Calculations on CdMn4Se4Te [Cm] (on the lattice of CdZn4Se4Te) with DFT-HSE06 yield a maximum atom-resolved spin moment of 4.492 μ_B.
Calculations on the vanadium iron fluoride VFeF6 [R-3] (-2% biaxial strain in the (0001) plane) with HSE12 yield a maximum atom-resolved spin moment of 4.321 μ_B, a strain energy Es of 1.053 meV per atom and a mean biaxial stress (tension positive) of -0.638 GPa.
With DFT (LDA), we obtain for Mg3Mn3Se4Te2 [P3m1] (on the lattice of Mg3Zn3Se4Te2) a maximum atom-resolved spin moment of 4.759 μ_B.
With BEEF-vdW, we obtain for gadolinium disilicate [C2/m] (at 10 GPa) a maximum atom-resolved spin moment of 6.760 μ_B.